Calculated properties

Compound	Symmetry	Theory	Free-carrier plasma frequency ωp [eV]
Er₃Co₂Ge₄	C2/m	r2SCAN, from the optical spectrum	2.28
HfW7	P4/mmm	r2SCAN, from the optical spectrum	6.08
WAl4	Cm	r2SCAN, from the optical spectrum	2.25
Sb₄AsSe₇	P3̄m1	r2SCAN, from the optical spectrum	2.24
La₂Pd₁₅Au₂	R3̄m	r2SCAN, from the optical spectrum	2.94
Nb₃SiC	Cmcm	r2SCAN+rVV10, from the optical spectrum	3.66
Ti₂AlSi₃	Amm2	r2SCAN+rVV10, from the optical spectrum	3.40
HfTa₃Ga₂	Fmm2	r2SCAN, from the optical spectrum	3.67
Co₅Ni₃Al₁₈	Cm	r2SCAN, from the optical spectrum	3.42
Ti₃Mo₂Si₃	Amm2	r2SCAN, from the optical spectrum	2.03
Ga3Te	R-3m	r2SCAN+rVV10, from the optical spectrum	7.48
TiTa₂C₃	P3̄m1	r2SCAN, from the optical spectrum	6.81